W2RuCu [Cmmm, #65] by HISS → near-Fermi-level density of states (DOS, window half-width ≈ 0.2 eV) 0.360 states/eV per atom
V5Ru [Cmmm], +1.5% biaxial strain in the (100) plane, other dimensions held by DFT-LDA → near-Fermi-level density of states (DOS, window half-width ≈ 0.2 eV) 1.028 states/eV per atom
CuPtF6 [R-3, #148], uniaxial [0001] strain of -2% by DFT (r2SCAN) → near-Fermi-level density of states (DOS, window half-width ≈ 0.2 eV) 0.648 states/eV per atom, spin polarization near EF -100 %, largest local spin magnetic moment μ_spin 0.795 μ_B, total energy per atom referenced to zero strain 0.841 meV per atom, uniaxial stress (+ tensile, − compressive) -1.051 GPa
TiZn2 [P-62m, #189] by SCAN+rVV10 (remark: doubtful: the average over energy may be far from the value at the Fermi level itself, and can even change the other way) → near-Fermi-level density of states (DOS, window half-width ≈ 0.2 eV) 0.482 states/eV per atom
TaPd5 [Cmmm, #65], biaxial ε∥ = +1.6%, (010) plane by r2SCAN+D3(BJ)+SOC → near-Fermi-level density of states (DOS, window half-width ≈ 0.2 eV) 0.488 states/eV per atom, total energy per atom referenced to zero strain 5.869 meV per atom, average in-plane stress (tensile positive) 3.856 GPa
PdPtNi2GeSi [P4mm, #99], -2.4% strain along [110], no Poisson relaxation by SG4 → near-Fermi-level density of states (DOS, window half-width ≈ 0.2 eV) 0.174 states/eV per atom, total energy per atom referenced to zero strain 8.403 meV per atom, uniaxial stress (+ tensile, − compressive) -9.005 GPa
Cd5Cu [P-3m1, #164], at the lattice parameters of Ag5Cu by optB88-vdW → near-Fermi-level density of states (DOS, window half-width ≈ 0.2 eV) 0.264 states/eV per atom
Pt7Ni2 [P-31m, #162], (11-20) in-plane biaxial strain of +2.4%, no out-of-plane cell relaxation by DFT (r2SCAN) → near-Fermi-level density of states (DOS, window half-width ≈ 0.2 eV) 0.877 states/eV per atom, spin polarization near EF -24.67 %, largest local spin magnetic moment μ_spin 1.270 μ_B, total energy per atom referenced to zero strain 26.43 meV per atom, average in-plane stress (tensile positive) 11.25 GPa